HSE06 hybrid DFT predicts that monoclinic PbZrSiO5 (space group No. 15) has a calculated direct gap Eg^dir of 4.87 eV.

r2SCAN meta-GGA gives Yb2Ge2O7 (space group Fd-3m) a ρ_calc of 8.41 g/cm3 and a crystal binding energy relative to isolated atoms of 5.54 eV/atom.

r²SCAN0 predicts that triclinic NiAl16Hf7O40 (nickel aluminum hafnium oxide) (space group No. 1) has a volume of 11.0 Å^3/atom.

HSE06 hybrid DFT predicts that hexagonal NaCu3Zr2O6 (sodium copper zirconium oxide) (space group No. 193) has a calculated VBM–CBM gap of 3.59 eV.

HSE06 hybrid DFT gives monoclinic CuCdAl2Si3BN8 (space group No. 7) a net magnetic moment μ of 0.00 Bohr magnetons per atom.

r2SCAN meta-GGA gives orthorhombic Y3Th5Co5Si9 (yttrium thorium cobalt silicide) (space group No. 38) a G of 35 GPa and a tensile modulus of 94 GPa.

HSE06 hybrid DFT predicts that monoclinic Mg7Cu8CdP8 (magnesium copper cadmium phosphide) (space group No. 6) has a calculated Eg (with SOC) of 0.33 eV.

r²SCAN+rVV10 gives tetragonal AgScTe2 (silver scandium telluride) (space group No. 122) a calculated direct gap Eg^dir of 1.84 eV.